Q: What does RPBE ΔSCF on r2SCAN+rVV10 geometries give for a surface Ni atom (bonded to 6 Si, and to Zn of the adsorbate; 1.3 Å below the adsorbate-free surface's top heavy atom) beside reacted ZnMe2 (split into CH3Zn (on Ni and Si) and CH3 (on Si)) on NiSi(010) (clean surface, Pnma indexing, b = shortest axis) (surface coverage 0.89 nm⁻²) (remark: its lab check passed, but had no case like this; the thin slab distorts; the surface is metastable, as it has a lower form; other products may be lower)?
A: The binding energy offset of the nickel 2p3/2 photoemission peak from the substrate's own peak is -0.43 eV.